DFT results

## CaSnZnSb2 [Cmc21]
DFT-PBEsol results
density of states within about 0.2 eV of the Fermi energy: 0.200 states/eV per atom

## ordered Mg0.75Cd0.25Se [Cm]
DFT-HSE06 results
calculated VBM–CBM gap: 2.98 eV

## ScLaO3 [C2/c]
DFT-PBEsol results
average bond length from La to its 4 closest atoms: 2.433 Å

## YNi3Al2 [Cmmm]
PBEsol+DMFT results
largest long-lived d-shell local moment in the paramagnetic state: 0.086 μB
largest equal-time local magnetic moment of any d shell: 0.992 μB
quasiparticle mass enhancement: 1.236

## ordered Sn0.2Ge0.2Si0.6 [R3m]
DFT-r2SCAN results
average volume per atom: 23.4 Å3/atom

## CdPb2SeTe2 [I-4m2]
DFT-HSE06 results
calculated VBM–CBM gap: 1.45 eV

## Ba2CaSnTe4 [P2/m]
SevenNet-l3i5 (machine-learned potential) results
Voigt–Reuss–Hill shear modulus: 15.20 GPa
Hill Young's modulus EH: 39.09 GPa
Hill-averaged Poisson ratio: 0.286
longitudinal acoustic velocity (polycrystalline average): 3.162 km s⁻¹
transverse acoustic velocity vT in polycrystalline form: 1.732 km s⁻¹
Debye temperature from elastic constants: 170.0 K

## ordered LiIn0.5Ga0.5O2 [I-4]
DFT-r2SCAN results
average volume per atom: 11.8 Å3/atom

## InGa2N2As [P3m1], biaxial ε∥ = +3.6%, (10-10) plane
DFT-r2SCAN results
unit cell dimension c: 9.167 Å
mass density: 5.829 g/cm³
average distance from each atom to its closest neighbor: 2.067 Å
min. N–1NN distance: 1.960 Å
maximum first-shell N–neighbour separation r_max: 2.210 Å
relative change in the (10-10) interplanar spacing: -2.752 %

## sodium gallate (NaGaO2) [I-42d]
DFT-HSE06 results
lowest optical-branch frequency at the BZ center (negative for an imaginary mode): 147.5 cm-1

## Ti2Pt2PbSi [P-4m2]
DFT-HSE06 results
formation energy: -0.86 eV per atom

## ZrRhCoAl [F-43m]
DFT-HSE06 results
remark: not the ground state
formation energy: -0.96 eV per atom

## BaIr2As2 [I4/mmm]
HISS results
remark: without LO-TO splitting
highest phonon wavenumber at q = 0 (without LO–TO splitting): 279 cm-1

## CsAuS2 [P4/mbm]
DFT-PBEsol results
remark: without LO-TO splitting
highest phonon wavenumber at q = 0 (without LO–TO splitting): 331 cm-1

## Cu2N2C2SO [Pm]
rVV10 results
remark: without LO-TO splitting
highest phonon wavenumber at q = 0 (without LO–TO splitting): 2153 cm-1

## Sr2ZnTeO6 [C2/m]
DFT-r2SCAN results
average bond length from Sr to its 5 closest atoms: 2.617 Å